{"compound": "Cs2CdZnBi2", "space_group": "Ibam", "method": "r2SCAN+rVV10", "net magnetic moment μ [Bohr magnetons per atom]": 0.00}